Simulation summary

InGaZnO4:Sc (R3m, 25% substitution on the Zn site, [Sc] = 3.1×10²¹ cm⁻³), Ga and Zn ordered into separate layers, periodic impurities in the neutral charge state, lattice vectors from r2SCAN before doping, SOC off by r²SCAN (remark: not checked against measurements) -> penetration of the Fermi level into the conduction band of the impurity-free host with as many electrons in a uniform positive background 1.997 eV